DFT results

Si(100)-(2×1) surface with all dimers doubly occupied by Cl (one per dimer atom), one impact of a neutral 50 eV Ar atom, incident at 55° from the normal, on a line that passes 1.76 Å from Cl 1.9 Å above the top and 0.50 Å from Cl 1.9 Å above the top, slab at 0 K by RPBE on r2SCAN geometries (remark: not checked against measurements; one trajectory, not a mean) -> lasting energy change (of the relaxed slab and whatever left it, at rest, over the untouched slab and the free projectile) 4.71 eV